First-principles data

Task: estimate the ωB97X-D3(BJ) result for gaseous SiF3(OAc) (name: (acetato)trifluorosilane).
Answer: Si-F distance (center to ligand) 1.570 Å, shortest Si-O distance (center to ligand) 1.642 Å, longest Si-O distance (center to ligand) 2.825 Å, smallest F-Si-F angle 108 degrees, largest F-Si-F angle 110 degrees and smallest F-Si-O angle 84 degrees